harmonic transition-state theory on rev-vdW-DF2 run on dissociative step Si2H6* → 2 SiH3* on the Si-terminated NbSi2(10-12) slab precovered to 6.5 Br nm⁻², lateral cell area: 1.53 nm² (remark: this method missed its lab check on clean surfaces' barriers; the surface itself rearranges; an adsorbed state may be short-lived; the layer rearranges into a higher form than its reference, and a lower one may exist; only an estimate, as no saddle converged) finished: log10 of the forward rate constant in s⁻¹ (200 °C) = -6.0, log10 of the forward rate constant in s⁻¹ (300 °C) = -3.2, log10 of the forward rate constant in s⁻¹ (400 °C) = -1.2